Computed values

Li2Pt2Ti2O9 [P-1] | r2SCAN (remark: with most of the surface rearranged) | area fraction of {0001} facets in the Wulff shape: 0.0 %